Computed values

We ran SevenNet-l3i5 (machine-learned potential) on a neutral In vacancy (site 2 of 2) in In2Ga3AlSb6 (P1) (24-atom cell, from the pure elements) and found that its formation energy E_f is 1.10 eV.

When a neutral O vacancy (site 1 of 2) in BaSnO3 (Cmmm) (under -1.2% of biaxial strain in the (110) plane, 30-atom cell, from the pure elements) is calculated with PBE+D3 (remark: doubtful: it includes the strain energy of another functional's geometry), the formation energy E_f is 3.60 eV.

When a neutral Al vacancy defect in ordered In1.5Al0.5O3 (R3, rhombohedral) (pure-element reservoirs, 40-atom supercell) is calculated with RPBE+D3 (remark: doubtful: it includes the strain energy of another functional's geometry), the formation energy E_f is 12.12 eV.

We ran PET-OMat-S (machine-learned potential) on neutral interstitial Ta in tantalum carbide (TaC) (P63/mmc, hexagonal) (C-rich case, periodic cell with 32 atoms) and found that its formation energy E_f is 5.25 eV.

We ran PBEsol on a neutral Pb-on-Se antisite (site 1 of 2) in Pb5S2Se3 (C2/m) (30-atom cell, from the pure elements) (remark: doubtful) and found that its formation energy E_f is 2.59 eV.

We ran PBEsol on a neutral P vacancy defect (site 1 of 2) in boron phosphide (BP) (P-6m2, hexagonal) (P-rich case, periodic cell with 36 atoms) (remark: doubtful: it includes the strain energy of another functional's geometry) and found that its formation energy E_f is 6.68 eV.

When a neutral S vacancy (6-fold site) in CuCrS2 (R3m) (28-atom cell, from the pure elements) is calculated with r²SCAN, the formation energy E_f is 2.79 eV.

We ran PBE on a neutral C vacancy defect (site 3 of 6) in C2SiZr (P3m1, trigonal) (pure-element reservoirs, 36-atom supercell) and found that its formation energy E_f is 1.66 eV.

When a neutral Ga-on-In antisite (site 2 of 2) in InGaAsSb (Pm) (32-atom cell, from the pure elements) is calculated with PET-MAD-S 1.6 (machine-learned potential), the formation energy E_f is -0.10 eV.

When a neutral Ti vacancy defect in cubic strontium titanate (pure-element reservoirs, 35-atom supercell) is calculated with PBEsol, the formation energy E_f is 15.44 eV.

When a neutral Si vacancy in SnSiGe2 (R3m) (28-atom cell, from the pure elements) is calculated with PBEsol, the formation energy E_f is 0.84 eV.

We ran PBE on a neutral Ba vacancy in BaFe2Se3 (Cmcm) (24-atom cell, from the pure elements) (remark: doubtful: it includes the strain energy of another functional's geometry) and found that its formation energy E_f is 3.18 eV.

When a neutral Si vacancy (10-fold site) in ZrTa2Si6 (C222) (36-atom cell, from the pure elements) is calculated with PET-OMat-S (machine-learned potential), the formation energy E_f is 1.92 eV.

We ran PET-OMat-S (machine-learned potential) on a neutral Se-on-S antisite (site 1 of 2) in ordered PbS0.75Se0.25 (R-3m, rhombohedral) (pure-element reservoirs, 32-atom supercell) and found that its formation energy E_f is 0.01 eV.

We ran revPBE on a neutral Ni vacancy defect in Ir2NiSi6 (C2/m, monoclinic) (pure-element reservoirs, 36-atom supercell) (remark: doubtful: it includes the strain energy of another functional's geometry) and found that its formation energy E_f is 2.26 eV.

We ran PET-OMat-S (machine-learned potential) on a neutral vanadium vacancy defect in Ge3V (Pm-3n, cubic) (V-rich case, periodic cell with 32 atoms) and found that its formation energy E_f is 0.75 eV.

We ran PBE+D3(BJ) on a neutral Sb-on-Se antisite (6-fold site) in BiSb3Se2Te4 (Cm, monoclinic) (pure-element reservoirs, 30-atom supercell) and found that its formation energy E_f is 1.37 eV.

We ran PBEsol on neutral interstitial Cu in AlAs2Ga2P (P3m1, trigonal) (pure-element reservoirs, 24-atom supercell) and found that its formation energy E_f is 1.71 eV.

When a neutral Mo-on-Ta antisite in Mo4ScTa (F-43m, cubic) (pure-element reservoirs, 24-atom supercell) is calculated with PET-MAD-S 1.6 (machine-learned potential), the formation energy E_f is 0.80 eV.

We ran PBEsol+D3(BJ) on a neutral Ge vacancy in SnGeO4 (Cmmm) (24-atom cell, from the pure elements) (remark: doubtful: it includes the strain energy of another functional's geometry) and found that its formation energy E_f is 11.84 eV.

When neutral interstitial H in ordered Ge1.5Si1.5N4 (P-6, hexagonal) (pure-element reservoirs, 28-atom supercell) is calculated with r²SCAN (remark: doubtful: it includes the strain energy of another functional's geometry), the formation energy E_f is 2.99 eV.

When a neutral Fe vacancy defect in CaFeOS (P63mc, hexagonal) (pure-element reservoirs, 32-atom supercell) is calculated with PBEsol (remark: not the ground state), the formation energy E_f is 0.61 eV.

We ran PBEsol on a neutral In-on-Al antisite in ordered Al0.75In0.25P (P-43m, cubic) (pure-element reservoirs, 32-atom supercell) and found that its formation energy E_f is 0.79 eV.

When a neutral Se vacancy defect (next to 3 Ga) in ordered In0.5Ga0.5S0.5Se0.5 (P3m1, trigonal) (pure-element reservoirs, 32-atom supercell) is calculated with PBE+D3 (remark: doubtful: it includes the strain energy of another functional's geometry), the formation energy E_f is 2.90 eV.